crystal  symmetry  system  method  remark  ΔEf [eV]
Li3AgBe4P4  #107  neutral Be_P defect (site 3 of 3), 24-site supercell, all Δμ = 0 relative to the elemental phases  PBEsol+D3  doubtful: it includes the strain energy of another functional's geometry  2.83
PbSi4Ge5  #8  neutral Vac_Ge defect (site 4 of 5), 30-site supercell, all Δμ = 0 relative to the elemental phases  DFT (LDA)  doubtful: it includes the strain energy of another functional's geometry  3.02
NbSi3C4  #156  neutral Vac_Si defect (site 3 of 3), 32-site supercell, all Δμ = 0 relative to the elemental phases  DFT-r2SCAN  -  6.06
SnSi3Ge4  Cm  neutral Sn vacancy, 32-atom cell, from the pure elements  DFT-PBEsol  doubtful: it includes the strain energy of another functional's geometry  2.18
PbSi2Ge3  #156  neutral Ge_Pb defect, 24-site supercell, all Δμ = 0 relative to the elemental phases  DFT-r2SCAN  doubtful: it includes the strain energy of another functional's geometry  -0.59
Ge3N4  #220  neutral Ge_i defect, 28-atom supercell, Ge-rich conditions  PBEsol+D3  doubtful: it includes the strain energy of another functional's geometry  7.21
TiNbMo2  #12  neutral Vac_Mo defect, 32-site supercell, all Δμ = 0 relative to the elemental phases  PET-OMat-S (machine-learned potential)  -  3.04
L-SbOF  #62  neutral Vac_Sb defect, 24-site supercell, all Δμ = 0 relative to the elemental phases  PBEsol+D3(BJ)  doubtful: it includes the strain energy of another functional's geometry  5.72
In6AsSb5  P3m1  neutral In vacancy (site 1 of 6), 36-atom cell, from the pure elements  PET-OMat-S (machine-learned potential)  -  2.14
ordered Ta0.5Nb0.5P  #8  neutral Ta_i defect, 24-site supercell, all Δμ = 0 relative to the elemental phases  RPBE  doubtful: it includes the strain energy of another functional's geometry  6.95
hcp Rh  P63/mmc  neutral H interstitial, 36-atom cell, from the pure elements  DFT (LDA)  doubtful: it includes the strain energy of another functional's geometry  -0.25
Ge6TeSe5  #8  neutral Vac_Ge defect (site 3 of 4), 36-site supercell, all Δμ = 0 relative to the elemental phases  PET-OMAD-S (machine-learned potential)  -  0.29
hexagonal Ag2O  P-3m1  neutral O vacancy, 27-atom cell, O-rich  DFT-r2SCAN  -  -0.34
Hf2ZrS5Te  #156  neutral Vac_Te defect, 36-site supercell, all Δμ = 0 relative to the elemental phases  DFT (LDA)  doubtful: it includes the strain energy of another functional's geometry  2.92
Ga2AlAs3  #156  neutral Vac_Al defect (site 1 of 2), 36-site supercell, all Δμ = 0 relative to the elemental phases  DFT-PBE  doubtful  3.71
niccolite (NiAs)  -  neutral Ni_As defect, 32-atom supercell, Ni-rich conditions  MACE-MPA-0 (machine-learned potential)  -  0.95